{"compound": "Ru vacancy in amorphous Ru80P20", "system": "arithmetic mean over sites", "method": "RPBE on r2SCAN geometries", "remark": "not checked against measurements; a learned potential made the glass; sites were chosen for an easy hop of the host's atom", "Ru–vacancy exchange barrier for a neighbouring Ru atom [eV]": 0.91}